Q: What does DD-RSH-CAM give for Pb on Al's site in InAlP2 in P-4m2?
A: The d_NN(Pb–P) at q = +1 is 2.58 angstrom, the magnitude of the Pb displacement from its lattice site for defect charge +1 is 0.01 angstrom, the d_NN(Pb–P) at q = -1 is 2.75 angstrom and the magnitude of the Pb displacement from its lattice site for defect charge -1 is 0.25 angstrom.

Task: estimate the r2SCAN meta-GGA result for a free-standing 1.24 nm thick (111) film of TiSi2 in Fddd (with a the shortest axis and c the longest, 20 atomic layers, both faces Si-terminated and cut 0.28 Å above the next Si layer, with 4.4 H atoms/nm² adsorbed in an ordered layer on the top face) (remark: this method missed its lab check on elements' work functions).
Answer: electron work function W, mean of the top and bottom sides 4.80 eV